Computed values

GaSn2Bi intermetallic [No. 122] was studied in mBEEF, where its density of states N(E) averaged over approximately EF ± 0.2 eV equals 0.112 states/eV per atom.
Within r2SCAN+SOC, substitutional Pb on the Al site (Pb_Al) in AlBiS2 (aluminum bismuth sulfide) [No. 12] (substituted fraction x = 1/8) (remark: doubtful) is found to have a substitutional energy of 3.59 eV.
Within SCAN, FeTlO3 (iron thallium oxide) [No. 148] (remark: not the ground state; doubtful: it includes the strain energy of another functional's geometry) is found to have a heat of formation of -1.19 eV atom⁻¹.
Substitutional Bi on the Ge site (Bi_Ge) (site 2 of 9) in Sn2Ge9Si5 [No. 8] (substituted fraction x = 1/27) was studied in r²SCAN, where its substitutional energy equals 1.66 eV.
Substitutional vanadium on the Hf site (site 2 of 2) in Hf2ZrTi3N6 (hafnium zirconium titanium nitride) [No. 156] (substituted fraction x = 1/8) was studied in r2SCAN+D3(BJ), where its substitutional energy equals 1.50 eV.
Sc4ZrCu [P4/mmm] was studied in BLYP, where its density of states N(E) averaged over approximately EF ± 0.4 eV equals 1.400 states/eV per atom.
SnGaCuSiO6 [No. 146] was studied in MACE-MPA-0 (machine-learned potential), where its Debye temperature ΘD from the average sound velocity equals 506.8 K.
Within MVS, a neutral In vacancy (V_In) in Zr3TiIn3Se8 (zirconium titanium indium selenide) [No. 166] (30-site supercell) is found to have a density of states N(E) averaged over approximately EF ± 0.4 eV of 0.546 states/eV per atom.